Calculated properties

crystal & symmetry & system & functional & remark & result \\
\hline
Na$_{3}$In$_{2}$(PO$_{4}$)$_{3}$ & C2/c & (100)-oriented surface, O-terminated, with O and Na$_{3}$P beneath, from the bulk band edges & DFT-r2SCAN & - & electron affinity (EA) 3.33 eV \\
KHo(CO$_{3}$)$_{2}$ & C2/c & neutral V$_{C}$ defect, C-rich limit & DFT-r2SCAN & - & net magnetic moment change without the 4f contribution 0.0 μ_B \\
SrBiS$_{2}$F & P4/nmm & (112)-oriented surface, SrS-terminated, with Bi beneath & r²SCAN+rVV10 & - & calculated surface band gap 1.00 eV \\
CmSi$_{2}$ & I4$_{1}$/amd & (101)-oriented surface, Cm-terminated, with Si beneath & DFT-r2SCAN & - & atomic-sphere moment μ$_{Cm}$ per atom in the outermost Cm layer 6.85 μ_B \\
Nb2RhPt & I4/mmm & (112) surface, ending in Nb2RhPt over Nb2RhPt & DFT-r2SCAN & - & vacuum work function 4.68 eV \\
Rh2MnGa & Fm-3m & (110) surface, ending in Rh2MnGa over Rh2MnGa & DFT-r2SCAN & - & vacuum work function 4.60 eV \\
rutile SnO2 & P42/mnm & F on O's site next to N on O's site & DFT-HSE06 & F_O–N_O(+6) can rearrange into a lower defect; F_O–N_O(+6) may not be converged; F_O–N_O(+5) may not be converged; the host may rearrange around F_O–N_O(+5); the host may rearrange around F_O–N_O(+6) & (6+/5+) CTL above the VBM 0.18 eV; (6+/5+) CTL below the CBM 2.66 eV \\
wurtzite ZnO & P63mc & interstitial H next to interstitial H & DFT-r2SCAN & - & (2+/0) CTL above the VBM 1.35 eV \\
SrCa$_{8}$As$_{6}$ & R$\bar{3}$ & V$_{As}$ defect, Δμ at the growth limit of lowest defect ΔH$_{f}$ & r²SCAN+rVV10 with HSE06 band edges & further charges may be stable & energy of defect formation with the Fermi level at the gap centre 0.95 eV \\
Ca$_{2}$SnO$_{4}$ & Pbam & Sn$_{i}$ defect & DFT-HSE06 & further charges may be stable & (4+/3+) CTL above the VBM 2.63 eV; (4+/3+) CTL below the CBM 1.90 eV; (3+/2+) CTL above the VBM 2.64 eV; (3+/2+) CTL below the CBM 1.89 eV; (2+/1+) CTL above the VBM 3.35 eV; (2+/1+) CTL below the CBM 1.18 eV \\
Ca$_{2}$Sb$_{2}$O$_{7}$ & Imma & Ca$_{i}$ defect & r²SCAN with HSE06 band edges & further charges may be stable & unpaired electron number in the q = +2 state 0.00; unpaired electron number in the q = +1 state 1 \\
Ni$_{4}$PdCu$_{3}$ & P2/c & - & DFT-r2SCAN & - & local magnetic moment on Pd 0.12 μ_B \\
Ni0.492Al0.508 & Fm-3m & random alloy & DFT-r2SCAN & - & ΔE$_{f}$ -0.38 eV per atom \\
C$_{10}$H$_{6}$N$_{2}$O$_{4}$ & P$\bar{1}$ & V$_{N}$ defect, chemical potentials from equilibrium with the compound's decomposition products, position 2i, (x, y, z) = (0.42, 0.03, 0.19) & r²SCAN+rVV10 with HSE06 band edges & - & energy of defect formation with the Fermi level at the gap centre 1.11 eV \\
K$_{2}$TiO$_{3}$ & Cmcm & Cr$_{Ti}$ defect & DFT-HSE06 & further charges may be stable & (2+/1+) CTL above the VBM 0.01 eV; (2+/1+) CTL below the CBM 5.18 eV; (1+/0) CTL above the VBM 2.22 eV; (1+/0) CTL below the CBM 2.97 eV; (0/1-) CTL above the VBM 3.76 eV; (0/1-) CTL below the CBM 1.43 eV \\
AgFeV2O7 & P-1 & (010) surface, ending in O over AgFeO2, O and O, from the bulk band edges & DFT-HSE06 & - & electron affinity (EA) 4.39 eV \\
InP & - & Au migration by the interstitial mechanism, zinc-blende, charge +1 & DFT-r2SCAN & - & activation energy for 3D migration 0.66 eV \\
La$_{6}$BO$_{6}$N$_{3}$ & Cmcm & (010)-oriented surface, terminated by 2 O, with LaN beneath & DFT-r2SCAN & - & outward displacement of the outermost O atoms relative to the slab centre -0.12 Å \\
WN2 & Fd-3m & (111) surface, ending in half a plane of N over W, from the bulk band edges & DFT-r2SCAN & - & ionization potential 6.15 eV \\
ScInO$_{3}$ & R$\bar{3}$ & N$_{O}$ defect, Δμ at the growth limit of lowest defect ΔH$_{f}$ & r²SCAN with HSE06 band edges & further charges may be stable & formation energy in the +3 charge state with the Fermi level at the valence band maximum -1.44 eV; formation energy in the +1 charge state with the Fermi level at the valence band maximum 1.85 eV; formation energy in the 0 charge state with the Fermi level at the valence band maximum 3.13 eV; formation energy in the -1 charge state with the Fermi level at the valence band maximum 5.45 eV \\
ErPtBi & F$\bar{4}$3m & (110)-oriented surface, ErPtBi-terminated, with ErPtBi beneath & DFT-r2SCAN & - & vacuum work function 3.70 eV \\
Cs$_{3}$MnF$_{7}$ & P4/mbm & (100)-oriented surface, Cs-terminated, with F beneath & r²SCAN+U & - & mean in-plane tensile surface stress 0.2 N/m \\
hexagonal La2O3 & P-3m1 & Ge on La's site next to N on O's site & DFT-r2SCAN & Ge_La–N_O(+5) may not be converged & (5+/3+) CTL above the VBM 0.69 eV \\
K$_{2}$TiF$_{5}$ & Pnma & (001)-oriented surface, K-terminated, with 2 F, K and 2 F beneath, from the bulk band edges & DFT-HSE06 & - & ionization potential 3.62 eV \\